Calculated properties

At the a mean-field microkinetic model on r2SCAN+rVV10//rev-vdW-DF2 (worse than guessing on published processes) level, the thermal ALD process for WSi2 with WCl5 as the first precursor and SiH3N(CH3)2 as the second reactant on Si-terminated tetragonal WSi2(112) (doses: 10 Pa for 2 s then 100 Pa for 10 s, with 5 s purges) (remark: this model missed its lab check; some by-products' volatility is assumed; saturation is unsure, as dense layers rebuild the surface; no growth of WSi2; that may be false, as this functional puts deposition too far uphill; the amount may depend on the film's assumed reach) shows a net Si growth per cycle (300 °C) of 0.069 atoms/nm² and a net W growth per cycle (300 °C) of 0.035 atoms/nm².